DFT results

| formula | symmetry | system | theory | remark | result |
|---|---|---|---|---|---|
| CaPd4Au8 | C2/m | neutral O interstitial, 26-atom cell | DFT-LDA | doubtful | density of states within about 0.4 eV of the Fermi energy 0.398 states/eV per atom |
| Tl$_2$AgNaF$_6$ | R3 | Br on the F site (2-fold site), 1 in every 18 substituted | HSE | - | substitutional energy 1.70 eV |
| ScIn4N5 | I4/m | (100) surface, 14.6 Å film | r²SCAN | - | ionisation energy 4.44 eV |
| A15 Nb3Si | Pm-3n | Bi substituting for Si, 25% Bi | r²SCAN | - | density of states within about 0.4 eV of the Fermi energy 0.965 states/eV per atom |